Simulation summary

We ran DFT (r2SCAN) on the Mg-Pt-Pd compound Mg2PtPd3 in Cmmm and found that its average DOS within approximately ±0.2 eV of the Fermi level is 0.419 states/eV per atom. We ran PET-OMat-S (machine-learned potential) on TiFe2Al in P4/mmm (-0.75% biaxial strain in the (100) plane) (remark: without LO-TO splitting) and found that its top zone-centre optical mode is 357 cm⁻¹. When TiSn3S6Se2 in C2 (+1.6% biaxial strain in the (100) plane) is calculated with PET-OMat-S (machine-learned potential), the strain energy per atom is 2.128 meV/atom and the average of the two in-plane principal stresses (tension taken as positive) is 0.828 GPa. When the zirconium vanadium copper germanide ZrVCu2Ge4 in P4mm is calculated with DFT (r2SCAN), the lowest zone-centre optic mode frequency (negative when imaginary) is 94.88 cm⁻¹.